Calculated properties

Calculations on the aqueous cleavage of the Ge-Ge bond of GeH3-GeH3 (a cluster model of germanium) by HF (1 M etchant, +3 explicit H2O, direct reaction, no adduct formed) with ωB97M-V/SMD//B3LYP-D4 (remark: this method missed its lab check; ωB97M-V's barriers for Ge and SiGe are far above those from measured etch rates) yield an activation free energy at 25 °C (largest rise from the reactants or any earlier minimum) of 156.2 kJ/mol, a log10 k (Eyring, per bond, k in s⁻¹, 25 °C, 1 M etchant) of -14.6 and a base-10 logarithm of the second-order rate constant per bond in L/(mol·s) from the Eyring equation at 25 °C and infinite dilution of -14.6. With ωB97M-V/C-PCM//B3LYP-D4, we obtain for the reaction in which H2O2 in water oxidizes the indium–nitrogen bond of the InN model cluster InCl2(H2O)-NH2 (3 more waters included explicitly, 1 mol dm⁻³ etchant, oxidation proceeds stepwise) (remark: this method missed its lab check; probably too high, as this functional overestimates saddles with a long O-O bond; the metal has fewer neighbors than in many solids, so may react far more easily than its film; the metal may hold too few waters; ωB97M-V's barriers on metals are below measured ones) an activation free energy at 25 °C (largest rise from the reactants or any earlier minimum) of 141.1 kJ/mol and a log10 k (Eyring, per bond, k in s⁻¹, 25 °C, 1 M etchant) of -11.9.